Compound & Space group & Functional & Calculated minimum direct energy gap [eV] & Optical transition energy (median) [eV] \\
\hline
GaNaSbH & P6_3mc & DSH & 1.963 & 4.382 \\